Computed values

compound	space group	case	functional	remark	result
(110)-oriented zinc-blende BePo surface	F-43m	12.3 Å film	GGA-PBEsol	-	conduction band minimum below the vacuum level 3.50 eV
tetragonal HfVAu4	P4/mmm	-	PET-OMat-S (machine-learned potential)	-	C44 65.85 GPa; Poisson's ratio (Voigt–Reuss–Hill average) 0.346
Au7In3	P-3c1	-	GGA-PBEsol	-	incompressibility 126 GPa
TiTaMn	-	(110)-oriented film, about 11 Å thick, with Hf for the outermost Mn	LDA	-	density of states within about 0.2 eV of the Fermi energy 1.009 states/eV per atom
ScV3B8	P6/mmm	neutral B vacancy (site 2 of 2), 48-atom cell, from the pure elements	GGA-PBEsol	-	energy of formation 1.28 eV
tetragonal BaFeCoP2	I-4m2	neutral antisite iron on the cobalt sublattice, 25-atom cell, from the pure elements	vdW-DF2	-	energy of formation -0.01 eV
orthorhombic Sc6CoAg2	Amm2	neutral scandium-site vacancy (site 4 of 4), 27-atom cell, from the pure elements	HSE06	doubtful: it includes the strain energy of another functional's geometry	energy of formation 1.71 eV
(11-20)-oriented trigonal In2GaPSb2 surface	P3m1	6.5 Å film	r²SCAN	-	conduction band minimum below the vacuum level 4.45 eV